Calculated properties

Within DFT (r2SCAN), orthorhombic Fr3As2Cl9 in No. 62 is found to have a density of 4.24 g/cm³ and an energy above competing phases of 5 meV/atom.
tetragonal GaGe2Sb in No. 122 was studied in r2SCAN+rVV10, where its density equals 5.44 g/cm³, its energy above competing phases equals 111 meV/atom and its cohesive energy equals 3.48 eV/atom.
Within r2SCAN+rVV10, NbOBr2Cl in P-421m is found to have a density of 4.01 g/cm³, an energy above competing phases of 2 meV/atom and a cohesive energy of 4.48 eV/atom.
Within r2SCAN+rVV10, orthorhombic BiSb3Te6 in No. 26 is found to have a density of 6.54 g/cm³, an energy above competing phases of 38 meV/atom and a cohesive energy of 2.72 eV/atom.
Within r2SCAN+rVV10, tetragonal Sr3Sc2O6 in No. 139 is found to have a density of 4.56 g/cm³, an energy above competing phases of 43 meV/atom and a cohesive energy of 6.26 eV/atom.
monoclinic Co2Ir in No. 8 was studied in DFT (r2SCAN), where its density equals 14.09 g/cm³, its energy above competing phases equals 22 meV/atom, its cohesive energy equals 5.50 eV/atom and its states at Fermi level equals 0.78 per eV per atom.
tetragonal PdBe16Sn15As32 in No. 81 was studied in DFT (r2SCAN), where its density equals 5.22 g/cm³, its energy above competing phases equals 33 meV/atom, its cohesive energy equals 3.44 eV/atom and its states at Fermi level equals 0.08 per eV per atom.
Rh2InSi in P4/mmm was studied in r2SCAN+rVV10, where its density equals 10.01 g/cm³, its energy above competing phases equals 21 meV/atom, its cohesive energy equals 5.46 eV/atom and its states at Fermi level equals 0.28 per eV per atom.
Within DFT (r2SCAN), cubic Sc6Mg2O in No. 225 is found to have a density of 2.95 g/cm³, an energy above competing phases of 52 meV/atom, a cohesive energy of 4.07 eV/atom and a states at Fermi level of 0.81 per eV per atom.
tetragonal ordered Sn0.5Ge0.5O2 in No. 113 was studied in DFT (r2SCAN), where its density equals 6.63 g/cm³, its energy above competing phases equals 41 meV/atom and its cohesive energy equals 4.89 eV/atom.
monoclinic Mg2MoO5 in No. 12 was studied in DFT (r2SCAN), where its density equals 3.33 g/cm³, its energy above competing phases equals 61 meV/atom and its cohesive energy equals 5.46 eV/atom.
Within r2SCAN+rVV10, monoclinic ordered Cd0.5Zn0.5Te0.75Se0.25 in No. 5 is found to have a density of 5.73 g/cm³, an energy above competing phases of 23 meV/atom and a cohesive energy of 2.59 eV/atom.